According to r2SCAN, Y2Zn3Ga4Al (#115) has a plasma frequency ωp of 4.43 eV, an RMS Fermi velocity of 7.60 ×10⁵ m/s, an interconnect figure of merit ρλ of 20.8 ×10⁻¹⁶ Ω m², a ħω_p,min of 3.29 eV, an ωp,max of 4.90 eV and a resistivity × MFP along the best axis of 18.0 ×10⁻¹⁶ Ω m².
At the r²SCAN+rVV10 level, Rb2PbCd2Te4 (C2/m) shows an electron band mass of 0.43 m_e.
At the r2SCAN level, LiPtIn2 (Fm-3m) shows a mean Li Bader volume of 3.5 Å^3, a mean Pt Bader volume of 26.0 Å^3 and a mean In Bader volume of 20.3 Å^3.
At the r²SCAN+U level, Rb2Pu3OsO12 (#2) shows a Rb-site Vzz of 4.81 ×10²¹ V/m², an EFG asymmetry (Rb) of 0.61, an absolute value of the nuclear quadrupole coupling constant of rubidium of 15.5 MHz and a Rb NQR frequency ν_NQR (highest line) of 8.22 MHz.
According to r2SCAN, Ba3Y2O5Cl2 (#139) has an effective mass of electrons in the (001) plane of 0.53 m_e and an electron effective mass along the c axis of 1.1 m_e.
According to r2SCAN, La6Ge2RuS14 (#143) has a splitting of the top two valence bands of 0.00 eV.
At the r2SCAN level, the 119Sn Mössbauer spectrum of Ca2PdPt3Sn4 (P-4m2) shows a mean IS (vs. CaSnO3 or SnO2) of 1.65 mm/s.
At the r²SCAN shifted to the HSE06 gap level, Ge19P4Br4 (P-43n) shows a zero-frequency electronic refractive index of 3.45, a high-frequency dielectric constant of 11.9, a RI at 589 nm of 4.12, a threshold energy for direct absorption of 1 per micrometer of 2.38 eV, a calculated energy difference ΔE (absorption onset minus band gap) of 0.10 eV and a threshold energy for direct absorption of 10 per micrometer of 2.44 eV.
According to r2SCAN, Na4Y3BiS8 (R-3m) has an atomic volume of 23 Å^3/atom.
At the r2SCAN level, RhPtZnGa (#47) shows a 4d-projected local density of states at the Fermi level per eV per rhodium atom of 0.36, a 5d-projected local density of states at the Fermi level per eV per platinum atom of 0.14, a 3d-projected local density of states at the Fermi level per eV per zinc atom of 0.007, a 4s-projected local density of states at the Fermi level per eV per gallium atom of 0.054 and a 4p-projected local density of states at the Fermi level per eV per gallium atom of 0.16.
According to r²SCAN+U, K2NaCeCl6 (P21/c) has a width of the fully spin-polarized energy window below the VBM of 2.29 eV and an E_CBM(opposite spin) − E_CBM of 0.84 eV.
At the HSE06 level, AlTc3O12 (R3c) shows a calculated band gap of 4.7 eV.